Calculated properties

Ag [Fm-3m, cubic], nickel–vacancy pair (v_Ag–Ni_Ag), at the energy minimum of the migration path / RPBE (remark: a rival form or path lies close; the same calculation in PBEsol missed its lab check) / defect relaxation volume: -12.6 Å3
amorphous HfO2 with 6.7 OH per nm², reaction O-[C4H12NSi]* + HfCl4 → O-HfCl3* + [C4H12NSi]Cl at a full inhibitor layer of bis(dimethylamino)dimethylsilane (bound by SiMe2(NMe2)2 + H* → SiC4H12N* + C2H7N; 1.7 per nm²), 1.19 nm² cell, gas at 10 Pa / transition-state theory on optB88-vdW//r2SCAN+rVV10 (remark: not checked against measurements; an unconfirmed saddle; one patch of a glass that a learned potential made; with estimated vibrations) / log10(r_net / s⁻¹) per site at 150 °C, competing reactions neglected: -22.1 / log10(r_net / s⁻¹) per site at 250 °C, competing reactions neglected: -15.3 / log10(r_net / s⁻¹) per site at 350 °C, competing reactions neglected: -10.8
monoclinic Ga2O3 (β phase, C2/m) with a substitutional In density of 9.5×10²⁰/cm³ (2.5% of the Ga lattice sites), neutral impurity under periodic boundary conditions, site surrounded by 6 O, cell held at the undoped r2SCAN lattice, without spin-orbit coupling / HSE06 on r2SCAN geometries (remark: not checked against measurements) / CB group velocity divided by that of the pristine host, corrected for supercell folding and taken at the level one electron per impurity atom would reach: 1 / fraction of spectral weight remaining in the unfolded conduction band at the one-electron-per-dopant filling level: 99 % / site-projected CB weight on In (at the filling level for 1 electron/dopant): 1.9 % / replaced-atom character of the undoped conduction band at the energy corresponding to a filling of one electron per dopant: 1.3 %
CHOH(ads) → HCO(ads) + H(ads) on Si-terminated Mo3Si(110) / harmonic transition-state theory on rev-vdW-DF2 (remark: this method missed its lab check on barriers) / log10(k1/s⁻¹), forward step, T = 200 °C: 8.0 / log10(k1/s⁻¹), forward step, T = 300 °C: 8.9 / log10(k1/s⁻¹), forward step, T = 400 °C: 9.6 / log10 of the reverse rate constant in s⁻¹ at 300 °C, per site at unit coverages: 7.3